{"compound": "InI", "space_group": "Cmcm", "system": "(100) surface, 9.5 Å film", "method": "PBE0@PBE", "calculated energy band gap [eV]": 2.95}
{"compound": "zinc-blende CdO", "system": "(110) face, 7.2 Å thick layer", "method": "PBE", "remark": "doubtful: it includes the strain energy of another functional's geometry", "surface formation energy [J/m^2]": 0.73, "experiment": "CdO (Fm-3m): mean surface energy = 0.5 J/m² (rough surface enthalpy from heat of dissolution of powder, heat of solution calorimetry)"}